r²SCAN+U predicts that cubic Cr$_{3}$B$_{7}$O$_{13}$Br has a shear elastic modulus of 107 GPa and an elastic modulus of 266 GPa.